{"compound": "amorphous In-Ga-Zn oxide (In:Ga:Zn = 5:1:3)", "system": "O atom (bonded to 4 In; 2.93 Å from the defect) at an O vacancy holding two H (charge 0; as two H on metals; the missing O was bonded to 3 In and 1 Zn; nearest metals In at 1.9 Å, In at 2.5 Å, In at 2.5 Å, Zn at 2.6 Å and In at 3.6 Å)", "method": "r²SCAN", "remark": "not checked against measurements; a learned potential made the glass; with the core hole its sign may differ", "O 1s XPS binding energy shift (initial-state approximation) referenced to the mean of all O sites in the defect-free film [eV]": -0.58, "initial-state oxygen 1s core-electron binding energy minus that of the same atom without the defect [eV]": 0.03}
{"compound": "amorphous oxide with a metal composition of In:Ga:Zn = 10:1:1", "system": "O atom (bonded to 4 In; 2.96 Å from the defect) (the higher in shift of 2 such) at an O vacancy (charge 0; the missing O was bonded to 3 In; nearest metals In at 1.7 Å, In at 2.1 Å, In at 2.1 Å, In at 3.1 Å and In at 3.6 Å)", "method": "r²SCAN", "remark": "not checked against measurements; a learned potential made the glass; with the core hole its sign may differ", "O 1s XPS binding energy shift (initial-state approximation) referenced to the mean of all O sites in the defect-free film [eV]": 0.22, "initial-state oxygen 1s core-electron binding energy minus that of the same atom without the defect [eV]": 0.00}
{"compound": "amorphous In-Ga-Zn oxide (In:Ga:Zn = 4:2:3)", "system": "O atom (bonded to 1 In, 1 Ga and 1 Zn; 3.34 Å from the defect) (the lower in shift of 2 such) at an O vacancy holding one H (charge -1; as H on metal; the missing O was bonded to 2 In and 2 Zn; nearest metals In at 2.1 Å, Zn at 2.2 Å, Zn at 2.3 Å, In at 2.4 Å and In at 2.8 Å)", "method": "r²SCAN", "remark": "not checked against measurements; a learned potential made the glass; it may ionize in a larger cell; metals trap two of the electrons, and in HSE06 such forms are almost never as stable as charge +1; without the cell's charged background, about 0.2 eV higher per unit of positive charge; with the core hole its sign may differ", "O 1s XPS binding energy shift (initial-state approximation) referenced to the mean of all O sites in the defect-free film [eV]": -0.35, "initial-state oxygen 1s core-electron binding energy minus that of the same atom without the defect [eV]": 0.04}
{"compound": "amorphous InGaZnO4 (cooled at 270 K/ps)", "system": "O atom (bonded to 1 In, 1 Ga and 2 Zn; to 1 In, 1 Ga and 1 Zn without the defect; 2.50 Å from the defect) at interstitial H (charge -1; as H on metal; nearest metals Zn at 1.7 Å, In at 1.8 Å, Ga at 2.5 Å, Zn at 3.3 Å and Zn at 3.3 Å)", "method": "r²SCAN", "remark": "not checked against measurements; a learned potential made the glass; usually not the lowest form at this charge; without the cell's charged background, about 0.2 eV higher per unit of positive charge; with the core hole its sign may differ", "O 1s XPS binding energy shift (initial-state approximation) referenced to the mean of all O sites in the defect-free film [eV]": -0.32, "initial-state oxygen 1s core-electron binding energy minus that of the same atom without the defect [eV]": -0.04}
{"compound": "amorphous oxide with a metal composition of In:Ga:Zn = 1:1:4", "system": "O atom (bonded to 1 In and 3 Zn; 3.63 Å from the defect) at an O vacancy (charge +2; the missing O was bonded to 1 In, 1 Ga and 1 Zn; nearest metals In at 2.3 Å, Zn at 2.5 Å, Ga at 2.7 Å, In at 3.4 Å and In at 3.5 Å)", "method": "r²SCAN", "remark": "not checked against measurements; a learned potential made the glass; without the cell's charged background, about 0.2 eV higher per unit of positive charge; with the core hole its sign may differ", "O 1s XPS binding energy shift (initial-state approximation) referenced to the mean of all O sites in the defect-free film [eV]": 0.04, "initial-state oxygen 1s core-electron binding energy minus that of the same atom without the defect [eV]": 0.05}
{"compound": "In-Ga-O in the amorphous phase (In:Ga at. ratio 1:1)", "system": "O atom (bonded to 1 In and 2 Ga; 2.69 Å from the defect) at an O vacancy holding one H (charge -1; as H on metal; the missing O was bonded to 3 In and 1 Ga; nearest metals Ga at 1.7 Å, In at 1.8 Å, In at 2.5 Å, Ga at 3.6 Å and Ga at 3.7 Å)", "method": "r²SCAN", "remark": "not checked against measurements; a learned potential made the glass; metals trap two of the electrons, and in HSE06 such forms are almost never as stable as charge +1; without the cell's charged background, about 0.2 eV higher per unit of positive charge; with the core hole its sign may differ", "O 1s XPS binding energy shift (initial-state approximation) referenced to the mean of all O sites in the defect-free film [eV]": 0.26, "initial-state oxygen 1s core-electron binding energy minus that of the same atom without the defect [eV]": 0.26}
{"compound": "amorphous oxide with a metal composition of In:Ga:Zn = 1:3:6", "system": "O atom (bonded to 1 Ga and 3 Zn; 2.80 Å from the defect) at interstitial H (charge -1; as H on metal; nearest metals Ga at 1.6 Å, Zn at 2.1 Å, In at 2.7 Å, Zn at 3.2 Å and Ga at 3.3 Å)", "method": "r²SCAN", "remark": "not checked against measurements; a learned potential made the glass; usually not the lowest form at this charge; includes a lasting rearrangement of the glass; without the cell's charged background, about 0.2 eV higher per unit of positive charge; with the core hole its sign may differ", "O 1s XPS binding energy shift (initial-state approximation) referenced to the mean of all O sites in the defect-free film [eV]": -0.07, "initial-state oxygen 1s core-electron binding energy minus that of the same atom without the defect [eV]": -0.16}
{"compound": "amorphous oxide with a metal composition of In:Ga:Zn = 3:1:2", "system": "O atom (bonded to 4 In; 2.82 Å from the defect) at interstitial H (charge +1; as a hydroxyl; nearest metals Ga at 2.4 Å, In at 2.6 Å, In at 2.6 Å, Zn at 2.7 Å and In at 2.8 Å)", "method": "r²SCAN", "remark": "not checked against measurements; a learned potential made the glass; without the cell's charged background, about 0.2 eV higher per unit of positive charge; with the core hole its sign may differ", "O 1s XPS binding energy shift (initial-state approximation) referenced to the mean of all O sites in the defect-free film [eV]": 0.55, "initial-state oxygen 1s core-electron binding energy minus that of the same atom without the defect [eV]": 0.07}
{"compound": "amorphous oxide with a metal composition of In:Ga:Zn = 2:3:1", "system": "O atom (bonded to 2 In, 1 Ga and 1 Zn; 3.43 Å from the defect) at an O vacancy holding one H (charge -1; as H on metal; the missing O was bonded to 2 In and 1 Ga; nearest metals Ga at 1.8 Å, In at 2.2 Å, In at 2.2 Å, Ga at 3.4 Å and In at 3.5 Å)", "method": "r²SCAN", "remark": "not checked against measurements; a learned potential made the glass; it may ionize in a larger cell; metals trap two of the electrons, and in HSE06 such forms are almost never as stable as charge +1; includes a lasting rearrangement of the glass; without the cell's charged background, about 0.2 eV higher per unit of positive charge; with the core hole its sign may differ", "O 1s XPS binding energy shift (initial-state approximation) referenced to the mean of all O sites in the defect-free film [eV]": -0.09, "initial-state oxygen 1s core-electron binding energy minus that of the same atom without the defect [eV]": 0.05}
{"compound": "amorphous In-Ga-Zn oxide (In:Ga:Zn = 1:1:2)", "system": "O atom (bonded to 2 In, 1 Ga and 1 Zn; 3.87 Å from the defect) at an O vacancy holding one H (charge +1; as H on metal; the missing O was bonded to 3 In and 1 Zn; nearest metals Zn at 1.9 Å, In at 2.2 Å, In at 2.3 Å, In at 2.7 Å and Zn at 3.6 Å)", "method": "r²SCAN", "remark": "not checked against measurements; a learned potential made the glass; includes a lasting rearrangement of the glass; without the cell's charged background, about 0.2 eV higher per unit of positive charge; with the core hole its sign may differ", "O 1s XPS binding energy shift (initial-state approximation) referenced to the mean of all O sites in the defect-free film [eV]": 0.24, "initial-state oxygen 1s core-electron binding energy minus that of the same atom without the defect [eV]": 0.05}
{"compound": "amorphous In-Ga-Zn oxide (In:Ga:Zn = 2:2:1)", "system": "O atom (neighbours Ga at 1.93 Å (which has 6 O), In at 2.14 Å (6 O), In at 2.17 Å (5 O), In at 2.27 Å (6 O); 2.45 Å from the defect) at interstitial H (charge -1; as H on metal; nearest metals Zn at 1.9 Å, In at 1.9 Å, In at 2.1 Å, In at 3.2 Å and In at 3.3 Å)", "method": "r²SCAN", "remark": "not checked against measurements; a learned potential made the glass; usually not the lowest form at this charge; without the cell's charged background, about 0.2 eV higher per unit of positive charge; with the core hole its sign may differ", "O 1s XPS binding energy shift (initial-state approximation) referenced to the mean of all O sites in the defect-free film [eV]": -0.32, "initial-state oxygen 1s core-electron binding energy minus that of the same atom without the defect [eV]": -0.51}
{"compound": "In-Ga-O in the amorphous phase (In:Ga at. ratio 2:1)", "system": "O atom (bonded to 3 In and 1 Ga; 3.23 Å from the defect) at an O vacancy (charge 0; the missing O was bonded to 1 In and 2 Ga; nearest metals Ga at 2.0 Å, In at 2.1 Å, Ga at 2.3 Å, In at 2.4 Å and In at 3.2 Å)", "method": "r²SCAN", "remark": "not checked against measurements; a learned potential made the glass; with the core hole its sign may differ", "O 1s XPS binding energy shift (initial-state approximation) referenced to the mean of all O sites in the defect-free film [eV]": 0.24, "initial-state oxygen 1s core-electron binding energy minus that of the same atom without the defect [eV]": 0.17}
{"compound": "In-Zn-O in the amorphous phase (In:Zn at. ratio 5:1)", "system": "O atom (bonded to 4 In; 2.95 Å from the defect) at an O vacancy holding one H (charge +1; as H on metal; the missing O was bonded to 4 In and 1 Zn; nearest metals Zn at 1.9 Å, In at 2.4 Å, In at 2.6 Å, In at 2.8 Å and In at 2.8 Å)", "method": "r²SCAN", "remark": "not checked against measurements; a learned potential made the glass; without the cell's charged background, about 0.2 eV higher per unit of positive charge; with the core hole its sign may differ", "O 1s XPS binding energy shift (initial-state approximation) referenced to the mean of all O sites in the defect-free film [eV]": 0.52, "initial-state oxygen 1s core-electron binding energy minus that of the same atom without the defect [eV]": 0.18}
{"compound": "amorphous oxide with a metal composition of In:Ga:Zn = 2:1:2", "system": "O atom (bonded to 3 In and 1 Zn; 3.33 Å from the defect) at an O vacancy (charge 0; the missing O was bonded to 1 In, 1 Ga and 2 Zn; nearest metals Zn at 1.5 Å, Ga at 1.7 Å, In at 1.9 Å, Zn at 2.6 Å and Zn at 3.6 Å)", "method": "r²SCAN", "remark": "not checked against measurements; a learned potential made the glass; with the core hole its sign may differ", "O 1s XPS binding energy shift (initial-state approximation) referenced to the mean of all O sites in the defect-free film [eV]": 0.29, "initial-state oxygen 1s core-electron binding energy minus that of the same atom without the defect [eV]": -0.07}
{"compound": "Ga2O3 in the amorphous state", "system": "O atom (bonded to 3 Ga; 2.43 Å from the defect) at an O vacancy holding two H (charge 0; as two H on metals; the missing O was bonded to 4 Ga; nearest metals Ga at 1.8 Å, Ga at 2.1 Å, Ga at 2.2 Å, Ga at 2.3 Å and Ga at 3.2 Å)", "method": "r²SCAN", "remark": "not checked against measurements; a learned potential made the glass; with the core hole its sign may differ", "O 1s XPS binding energy shift (initial-state approximation) referenced to the mean of all O sites in the defect-free film [eV]": 0.19, "initial-state oxygen 1s core-electron binding energy minus that of the same atom without the defect [eV]": 0.40}
{"compound": "amorphous oxide with a metal composition of In:Ga:Zn = 1:4:1", "system": "O atom (bonded to 3 Ga and 1 Zn; 3.21 Å from the defect) at an O vacancy holding two H (charge +2; as one H on metal and a hydroxyl; the missing O was bonded to 1 In and 2 Ga; nearest metals Ga at 1.6 Å, Ga at 2.0 Å, In at 2.6 Å, Ga at 3.2 Å and Ga at 3.3 Å)", "method": "r²SCAN", "remark": "not checked against measurements; a learned potential made the glass; without the cell's charged background, about 0.2 eV higher per unit of positive charge; with the core hole its sign may differ", "O 1s XPS binding energy shift (initial-state approximation) referenced to the mean of all O sites in the defect-free film [eV]": 0.39, "initial-state oxygen 1s core-electron binding energy minus that of the same atom without the defect [eV]": -0.01}
{"compound": "amorphous In-Ga-Zn oxide (In:Ga:Zn = 2:1:1)", "system": "O atom (bonded to 1 In, 2 Ga and 1 Zn; 2.65 Å from the defect) at interstitial H (charge -1; as H on metal; nearest metals Zn at 1.6 Å, In at 2.1 Å, Ga at 2.7 Å, Zn at 2.8 Å and In at 3.2 Å)", "method": "r²SCAN", "remark": "not checked against measurements; a learned potential made the glass; usually not the lowest form at this charge; without the cell's charged background, about 0.2 eV higher per unit of positive charge; with the core hole its sign may differ", "O 1s XPS binding energy shift (initial-state approximation) referenced to the mean of all O sites in the defect-free film [eV]": -0.12, "initial-state oxygen 1s core-electron binding energy minus that of the same atom without the defect [eV]": 0.01}
{"compound": "amorphous In-Ga-Zn oxide (In:Ga:Zn = 1:2:1)", "system": "O atom (bonded to 1 In and 3 Zn; 3.28 Å from the defect) at an O vacancy holding one H (charge -1; as H on metal; the missing O was bonded to 1 In, 1 Ga and 1 Zn; nearest metals In at 2.0 Å, Zn at 2.1 Å, Ga at 2.6 Å, Ga at 3.2 Å and Zn at 3.5 Å)", "method": "r²SCAN", "remark": "not checked against measurements; a learned potential made the glass; metals trap two of the electrons, and in HSE06 such forms are almost never as stable as charge +1; includes a lasting rearrangement of the glass; without the cell's charged background, about 0.2 eV higher per unit of positive charge; with the core hole its sign may differ", "O 1s XPS binding energy shift (initial-state approximation) referenced to the mean of all O sites in the defect-free film [eV]": 0.07, "initial-state oxygen 1s core-electron binding energy minus that of the same atom without the defect [eV]": -0.01}
{"compound": "In-Zn-O in the amorphous phase (In:Zn at. ratio 1:2)", "system": "O atom (neighbours In at 2.06 Å (which has 3 O), In at 2.19 Å (6 O), In at 2.20 Å (6 O); 1.71 Å from the defect) at an O vacancy holding two H (charge 0; as two H on metals; the missing O was bonded to 4 In; nearest metals In at 2.3 Å, In at 2.6 Å, In at 2.6 Å, In at 2.8 Å and Zn at 3.0 Å)", "method": "r²SCAN", "remark": "not checked against measurements; a learned potential made the glass; with the core hole its sign may differ", "O 1s XPS binding energy shift (initial-state approximation) referenced to the mean of all O sites in the defect-free film [eV]": -0.31, "initial-state oxygen 1s core-electron binding energy minus that of the same atom without the defect [eV]": -0.65}
{"compound": "Ga-Zn-O in the amorphous phase (Ga:Zn at. ratio 1:5)", "system": "O atom (bonded to 4 Zn; 3.08 Å from the defect) at an O vacancy holding one H (charge +1; as H on metal; the missing O was bonded to 4 Zn; nearest metals Zn at 1.7 Å, Zn at 2.1 Å, Zn at 2.8 Å, Zn at 3.2 Å and Zn at 3.6 Å)", "method": "r²SCAN", "remark": "not checked against measurements; a learned potential made the glass; includes a lasting rearrangement of the glass; without the cell's charged background, about 0.2 eV higher per unit of positive charge; with the core hole its sign may differ", "O 1s XPS binding energy shift (initial-state approximation) referenced to the mean of all O sites in the defect-free film [eV]": 0.05, "initial-state oxygen 1s core-electron binding energy minus that of the same atom without the defect [eV]": -0.09}
{"compound": "amorphous oxide with a metal composition of In:Ga:Zn = 1:3:2", "system": "O atom (bonded to 2 In and 2 Ga; 2.36 Å from the defect) at an O vacancy holding two H (charge +2; as one H on metal and a hydroxyl; the missing O was bonded to 1 In, 1 Ga and 2 Zn; nearest metals Ga at 1.7 Å, Zn at 2.1 Å, Zn at 2.3 Å, In at 2.8 Å and Ga at 3.5 Å)", "method": "r²SCAN", "remark": "not checked against measurements; a learned potential made the glass; without the cell's charged background, about 0.2 eV higher per unit of positive charge; with the core hole its sign may differ", "O 1s XPS binding energy shift (initial-state approximation) referenced to the mean of all O sites in the defect-free film [eV]": 0.68, "initial-state oxygen 1s core-electron binding energy minus that of the same atom without the defect [eV]": 0.28}
{"compound": "In-Zn-O in the amorphous phase (In:Zn at. ratio 2:1)", "system": "O atom (bonded to 2 In and 1 Zn; to 3 In and 1 Zn without the defect; 1.66 Å from the defect) at interstitial H (charge -1; as a hydroxyl; nearest metals In at 2.5 Å, Zn at 2.6 Å, In at 2.7 Å, In at 2.9 Å and In at 2.9 Å)", "method": "r²SCAN", "remark": "not checked against measurements; a learned potential made the glass; it may ionize in a larger cell; metals trap two of the electrons, and in HSE06 such forms are almost never as stable as charge +1; includes a lasting rearrangement of the glass; without the cell's charged background, about 0.2 eV higher per unit of positive charge; with the core hole its sign may differ", "O 1s XPS binding energy shift (initial-state approximation) referenced to the mean of all O sites in the defect-free film [eV]": 0.05, "initial-state oxygen 1s core-electron binding energy minus that of the same atom without the defect [eV]": -0.73}
{"compound": "amorphous Al2O3 on an amorphous InGaZn4O7 substrate", "system": "model's only O atom bonded to two Zn, one Al and one In in the amorphous InGaZn4O7 in a stack", "method": "PBEsol on HSE06 geometries", "remark": "atoms' shifts narrowly missed their lab check; one small model of the interface", "O 1s binding energy shift without final-state screening, with zero at the mean line inside the amorphous InGaZn4O7 film [eV]": 0.22}
{"compound": "Ga-Zn-O in the amorphous phase (Ga:Zn at. ratio 5:1)", "system": "O atom (bonded to 4 Ga; to 3 Ga without the defect; 3.73 Å from the defect) at an O vacancy holding two H (charge +2; as one H on metal and a hydroxyl; the missing O was bonded to 3 Ga; nearest metals Ga at 1.8 Å, Ga at 1.9 Å, Ga at 2.2 Å, Ga at 3.4 Å and Ga at 3.7 Å)", "method": "r²SCAN", "remark": "not checked against measurements; a learned potential made the glass; without the cell's charged background, about 0.2 eV higher per unit of positive charge; with the core hole its sign may differ", "O 1s XPS binding energy shift (initial-state approximation) referenced to the mean of all O sites in the defect-free film [eV]": 0.20, "initial-state oxygen 1s core-electron binding energy minus that of the same atom without the defect [eV]": -0.02}
{"compound": "Ga-Zn-O in the amorphous phase (Ga:Zn at. ratio 1:2)", "system": "O atom (bonded to 3 Ga; 2.50 Å from the defect) at interstitial H (charge -1; as a hydroxyl; nearest metals Ga at 2.3 Å, Ga at 2.5 Å, Ga at 2.6 Å, Zn at 3.1 Å and Zn at 3.1 Å)", "method": "r²SCAN", "remark": "not checked against measurements; a learned potential made the glass; metals trap two of the electrons, and in HSE06 such forms are almost never as stable as charge +1; without the cell's charged background, about 0.2 eV higher per unit of positive charge; with the core hole its sign may differ", "O 1s XPS binding energy shift (initial-state approximation) referenced to the mean of all O sites in the defect-free film [eV]": -0.09, "initial-state oxygen 1s core-electron binding energy minus that of the same atom without the defect [eV]": -0.18}
{"compound": "amorphous In2O3", "system": "O atom (bonded to 3 In; 3.19 Å from the defect) at interstitial H (charge -1; as a hydroxyl; nearest metals In at 2.6 Å, In at 2.7 Å, In at 3.0 Å, In at 3.2 Å and In at 3.2 Å)", "method": "r²SCAN", "remark": "not checked against measurements; a learned potential made the glass; it may ionize in a larger cell; metals trap two of the electrons, and in HSE06 such forms are almost never as stable as charge +1; includes a lasting rearrangement of the glass; without the cell's charged background, about 0.2 eV higher per unit of positive charge; with the core hole its sign may differ", "O 1s XPS binding energy shift (initial-state approximation) referenced to the mean of all O sites in the defect-free film [eV]": -0.68, "initial-state oxygen 1s core-electron binding energy minus that of the same atom without the defect [eV]": -0.63}
{"compound": "In-Zn-O in the amorphous phase (In:Zn at. ratio 1:1)", "system": "O atom (bonded to 2 In and 2 Zn; 3.33 Å from the defect) at an O vacancy (charge 0; the missing O was bonded to 1 In and 3 Zn; nearest metals In at 1.7 Å, Zn at 1.7 Å, Zn at 1.7 Å, Zn at 2.6 Å and Zn at 3.3 Å)", "method": "r²SCAN", "remark": "not checked against measurements; a learned potential made the glass; with the core hole its sign may differ", "O 1s XPS binding energy shift (initial-state approximation) referenced to the mean of all O sites in the defect-free film [eV]": -0.31, "initial-state oxygen 1s core-electron binding energy minus that of the same atom without the defect [eV]": -0.04}
{"compound": "amorphous In-Ga oxide (In:Ga = 3:1)", "system": "O atom (bonded to 2 In and 1 Ga; 3.65 Å from the defect) at an O vacancy holding one H (charge +1; as H on metal; the missing O was bonded to 3 In and 1 Ga; nearest metals Ga at 1.7 Å, In at 2.2 Å, In at 2.5 Å, Ga at 3.3 Å and In at 3.4 Å)", "method": "r²SCAN", "remark": "not checked against measurements; a learned potential made the glass; without the cell's charged background, about 0.2 eV higher per unit of positive charge; with the core hole its sign may differ", "O 1s XPS binding energy shift (initial-state approximation) referenced to the mean of all O sites in the defect-free film [eV]": -0.29, "initial-state oxygen 1s core-electron binding energy minus that of the same atom without the defect [eV]": 0.03}
{"compound": "Ga-Zn-O in the amorphous phase (Ga:Zn at. ratio 2:1)", "system": "O atom (bonded to 1 Ga and 2 Zn; 3.50 Å from the defect) at interstitial H (charge +1; as a hydroxyl; nearest metals Zn at 2.3 Å, Ga at 2.4 Å, Zn at 2.6 Å, Zn at 2.8 Å and Ga at 3.1 Å)", "method": "r²SCAN", "remark": "not checked against measurements; a learned potential made the glass; without the cell's charged background, about 0.2 eV higher per unit of positive charge; with the core hole its sign may differ", "O 1s XPS binding energy shift (initial-state approximation) referenced to the mean of all O sites in the defect-free film [eV]": -0.77, "initial-state oxygen 1s core-electron binding energy minus that of the same atom without the defect [eV]": 0.05}